First-principles data

compound; system; theory; remark; result
Gd-substituted polar orthorhombic HfO₂ with Gd on 6.25% of cation sites and 1.56% of the O sites vacant to compensate it; biaxially strained (-3%) (001) film, single Hf₃₀Gd₂O₆₃ SQS, coherent polarization reversal through the tetragonal structure; r²SCAN; "the same calculation in r2SCAN+rVV10 missed its lab check; real films switch at far lower fields"; "intrinsic coercive field from the maximum slope of the switching path, forward 15.7 MV/cm; intrinsic coercive field for backward switching, from the steepest slope of the energy path 11.9 MV/cm"
gaseous PtH(GeH3)(CH3)2; -; ωB97X-D3(BJ); a species has a lower, rearranged form; total dipole moment 0.96 D
amorphous In-Ga-Zn-O (In:Ga:Zn = 2:3:1); "O atom (bonded to 2 In and 1 Ga; 3.74 Å from the defect) at an O vacancy (charge +2; the missing O was bonded to 4 In; nearest metals In at 2.0 Å, In at 2.3 Å, In at 2.3 Å, In at 2.4 Å and Ga at 3.8 Å)"; r²SCAN; "not checked against measurements; a learned potential made the glass; includes a lasting rearrangement of the glass; without the cell's charged background, about 0.2 eV higher per unit of positive charge; with the core hole its sign may differ"; "O 1s binding energy shift in the initial-state approximation, relative to the O mean in the pristine film 0.34 eV; O 1s binding energy shift without final-state effects, relative to the same atom in the absence of the defect -0.05 eV"
theta-aluminium oxide; Ga–N defect pair (Ga_Al–N_O), charge state 0, S = 1/2, at the Al site coordinated by 4 O (mean bond length 1.77 Å) and the O site coordinated by 3 Al (mean bond length 1.79 Å), approximately C1 symmetry; PBEsol on HSE06 geometries; -; "sum of Al atomic spin populations 0.00 electrons; sum of Ga atomic spin populations 0.00 electrons; sum of N atomic spin populations 0.78 electrons; sum of O atomic spin populations 0.21 electrons"